Task: estimate the optB86b-vdW result for BaBiSe₂F in No. 129.
Answer: net magnetic moment μ 0.00 μB per atom